Within r²SCAN, a (0001) slab of rhombohedral NaPb$_{2}$LaSnSe$_{5}$ (R3m, #160) is found to have a surface energy of 0.2 J/m².
The (111) surface of Cu3Ge2Si3P6 (I-43m) was studied in r²SCAN (remark: may be polar), where its surface energy equals 1.1 J/m².
Within r²SCAN, the (10-14) surface of LuTaP2 (P63/mmc) is found to have a surface energy of 1.7 J/m².
A (010) slab of orthorhombic CoGaAl$_{2}$ (Cmcm, #63) was studied in r²SCAN, where its surface energy equals 1.3 J/m².
A (110) slab of tetragonal AgCd$_{2}$InS$_{4}$ (I-4, #82) was studied in r2SCAN+rVV10 (remark: may be polar), where its surface energy equals 0.7 J/m².
The (210) surface of NbMo (Pm-3m) was studied in r²SCAN, where its surface energy equals 3.1 J/m².
The (01-12) surface of Fe10Co3Si11 (P3) was studied in r²SCAN, where its surface energy equals 2.1 J/m².
The (101) surface of HgZnSnS4 (I-4) was studied in r2SCAN+rVV10, where its surface energy equals 0.4 J/m².
Within r²SCAN, a (111) slab of cubic Rh$_{2}$Zr$_{2}$O$_{7}$ (Fd-3m, #227) (remark: may be polar) is found to have a surface energy of 1.2 J/m².
A (102) slab of tetragonal CoAl$_{5}$Te$_{3}$O$_{18}$ (P4$_{2}$nm, #102) (no spin) was studied in r²SCAN, where its surface energy equals 1.7 J/m².
A (110) slab of orthorhombic VIr was studied in r²SCAN, where its surface energy equals 2.6 J/m².
Within r²SCAN, a (001) slab of tetragonal HgAl$_{2}$SiSb$_{4}$ (I-42m, #121) (remark: may be polar) is found to have a surface energy of 0.6 J/m².